Simulation summary

* PbHfO3 (I4cm): r2SCAN with spin-orbit coupling Rashba coefficient of the valence edge in r2SCAN 0.36 eV Å, valley splitting of the valence edge in r2SCAN 0.000 meV